Calculated properties

Compound	Space group	Case	Functional	Remark	Defect formation energy [eV]
Sn2Ge4SeTe5	Pm, no. 6	Sn_i⁰ center, 48-atom supercell, elemental reference states	SCAN+rVV10	doubtful: it includes the strain energy of another functional's geometry	0.74
SrYCuS3	Cmcm, no. 63	V_Cu⁰ center, 36-atom supercell, elemental reference states	PET-MAD-S 1.6+D3(BJ) (machine-learned potential)	-	0.72